Computed values

SevenNet-l3i5 (machine-learned potential) run on Hf6TeS in I222 finished: E_form = -0.57 eV per atom
r2SCAN run on ordered Mg0.5Zn0.5Sc2Ag in R-3m, In_{Mg}, 1-in-4 replacement finished: ΔE_sub = -1.12 eV
r2SCAN+rVV10 run on Mn2Ge in P63/mmc, Fe_{Ge}, 1-in-12 replacement finished: ΔE_sub = 1.01 eV
TASK run on Ta2Ir2AlSb in I-42d finished: hole eff. mass (directional harmonic avg.) = 0.595 m_0
HSE06 run on Ir8Pt in I4/mmm, neutral O interstitial, 27-atom cell, Ir-rich (remark: doubtful: it includes the strain energy of another functional's geometry) finished: E_f = 2.54 eV
PBEsol run on Li2TeF6 in P-31m (remark: doubtful) finished: electron effective mass = 1.37 m_0
HSE06 run on elemental rubidium (Rb) in I4/mmm, (001) face, 5.3 Å thick film finished: work function Φ = 1.93 eV; vs expt.: Rb (A2 (bcc), Im-3m): work function 2.13 eV (thermionic emission)
r2SCAN+rVV10 run on MnSbTe in P3m1, 2D form, 2-layer stack finished: total magnetic moment per atom = 0.95 μ_B/atom
r2SCAN+SOC run on Nb4V2Mo3 in P-3m1, (11-20) surface, 9.0 Å film (remark: doubtful) finished: DOS within ~0.2 eV of EF = 1.070 states/eV per atom
r2SCAN run on PtIn5 in I4/mcm, (100) face, 3.5 Å thick film finished: calculated energy band gap = 0.00 eV
vdW-DF3-opt2 run on LaRu2In2B in P4/mmm finished: DOS within ~0.4 eV of EF = 0.456 states/eV per atom
rev-vdW-DF2 run on Mg3Y3PtSi2 in P-62m, neutral Si_{i}, cell size N_atoms = 27 finished: DOS within ~0.4 eV of EF = 0.398 states/eV per atom
r2SCAN+D3(BJ) run on Ca2GaGeAs in P21/m, (010) face, 4.1 Å thick film finished: ionization potential (IP) = 2.93 eV
PBEsol run on MoRhPt in I4mm, (110) face, 9.7 Å thick film finished: surface energy = 2.93 J m-2
r2SCAN run on TiMoSi in Pnma, (001) face, 8.0 Å thick film finished: surface energy = 2.53 J m-2
r2SCAN run on MnPd3PtZn3 in Pmmm finished: total magnetic moment per atom = 0.58 μ_B/atom
r2SCAN+SOC run on Ca2Pt4Zn3Sn in P-4m2 finished: DOS within ~0.4 eV of EF = 0.343 states/eV per atom
HISS run on ordered Ta0.5Nb0.5Ru2Co in P4/mmm, neutral Ta_{Nb}, cell size N_atoms = 32 finished: DOS within ~0.4 eV of EF = 0.671 states/eV per atom
HSE06+D3(BJ) run on Pt2PdTe6 in P-31m finished: mean atomic volume = 23.0 A^3/atom
HSE06 run on SrNi4SbAs2 in P4/mmm, neutral O interstitial, 32-atom cell, from the pure elements (remark: doubtful: it includes the strain energy of another functional's geometry) finished: E_f = -1.42 eV
HSE12s+SOC run on NbSi in P213, (001) surface, 10.0 Å film finished: calculated energy band gap = 0.00 eV
PET-OMat-S (machine-learned potential) run on VCo6Ge in P4/mmm, Si_{Ge}, 1-in-4 replacement finished: ΔE_sub = -0.80 eV
PBEsol run on infinite-layer CaCuO2, W_{Cu}, 1-in-8 replacement finished: DOS within ~0.4 eV of EF = 0.193 states/eV per atom
HSE12s run on ω-tungsten diboride, Co_{W}, 1-in-16 replacement finished: DOS within ~0.4 eV of EF = 0.221 states/eV per atom